Calculated properties

When interstitial Ir in amorphous Al2SiO5 (for q = +2, averaged over cells with only the lowest-energy site of each counted) is calculated with r²SCAN (remark: a learned potential made the glass), the net atomic charge of Ir from Bader analysis is 0.97 e and the net magnetic moment (spin) is 1 μB.

When an extra Ir atom in hydrogenated amorphous silicon carbonitride (SiCN:H) with 21% H (charge +3, mean over cells' lowest sites) is calculated with r²SCAN (remark: the glass is a bond-switching model; the guest binds to a flaw of the glass in some cells), the net atomic charge of Ir from Bader analysis is -0.59 e and the net magnetic moment (spin) is 0.0 μB.

When interstitial Ir in amorphous TiSi2O6 (for q = 0, averaged over cells with only the lowest-energy site of each counted) is calculated with r²SCAN (remark: a learned potential made the glass), the net atomic charge of Ir from Bader analysis is 0.10 e and the net magnetic moment (spin) is 1 μB.

We ran r²SCAN on an extra Ir atom in borophosphosilicate glass with three B and two P to 14 Si (charge -1, mean over cells' lowest sites) (remark: the glass is a bond-switching model) and found that its net atomic charge of Ir from Bader analysis is -0.32 e and its net magnetic moment (spin) is 0.0 μB.